First-principles data

| crystal | case | functional | net spin moment [μB/atom] |
|---|---|---|---|
| HfFeRhAl | (110)-cut slab, about 9 Å thick | MS-B86bl | 0.2 |